First-principles data

Calculations on a sheet of AlCl3 [R-3] (3 layers) with rVV10 (remark: doubtful) yield a direction-averaged hole mass mh (harmonic mean) of 2.142 m0.
Calculations on CuInSnTe2Se2 [P1] with r²SCAN yield a direction-averaged hole mass mh (harmonic mean) of 0.198 m0 and an alloy formation enthalpy from the I-4 parent compounds CuInSnTe4 and CuInSnSe4 of 7.235 meV/atom.
Calculations on ordered Ba2Mg0.5Zn0.5Bi2 [I222] with LDA yield a direction-averaged hole mass mh (harmonic mean) of 0.186 m0.
With r2SCAN+D3(BJ)-ATM, we obtain for a two-dimensional (2D) nanosheet of zirconium tetrafluoride (ZrF4) [Ccce] (1 layer) a direction-averaged hole mass mh (harmonic mean) of 1.935 m0.
With PBEsol, we obtain for Rb2CdSnCl6 [R-3] a direction-averaged hole mass mh (harmonic mean) of 0.690 m0.
Calculations on Hf2TiS4Se2 [C2/m] with optPBE-vdW (remark: doubtful: the gap is so narrow that the bands may be inverted) yield a direction-averaged hole mass mh (harmonic mean) of 0.220 m0.
Calculations on LiTlZnSe2 [C2/m] with PBEsol yield a direction-averaged hole mass mh (harmonic mean) of 0.893 m0, a Hill shear modulus of 14.67 GPa, a modulus of elasticity (Hill average) of 37.23 GPa, a Poisson's ratio from the Hill-averaged bulk and shear moduli of 0.269 and a longitudinal wave speed cL in a polycrystal of 2.727 km s⁻¹.
With PBEsol, we obtain for CsLiTeBr5Cl [P1] (remark: doubtful) a direction-averaged hole mass mh (harmonic mean) of 5.663 m0.
Calculations on CsGaBiH [P3m1] with MGGAC yield a direction-averaged hole mass mh (harmonic mean) of 0.105 m0.
With r²SCAN, we obtain for K4CuAgSb2 [C2/m] a direction-averaged hole mass mh (harmonic mean) of 1.425 m0, a Hill shear modulus of 9.27 GPa, a modulus of elasticity (Hill average) of 24.00 GPa, an alloy formation enthalpy from the Cmcm parent compounds K2AgSb and K2CuSb of 1.326 meV/atom, a Poisson's ratio from the Hill-averaged bulk and shear moduli of 0.294 and a longitudinal wave speed cL in a polycrystal of 2.991 km s⁻¹.
Calculations on ordered AlP0.25As0.75 [P3m1] with PBEsol yield a direction-averaged hole mass mh (harmonic mean) of 0.315 m0, a Hill shear modulus of 39.49 GPa, a modulus of elasticity (Hill average) of 100.9 GPa, an elastic modulus C11 of 134.1 GPa and an elastic modulus C12 of 52.88 GPa.
Calculations on Rb2ZrBr5Cl [I4mm] with LDA (remark: doubtful) yield a direction-averaged hole mass mh (harmonic mean) of 0.865 m0.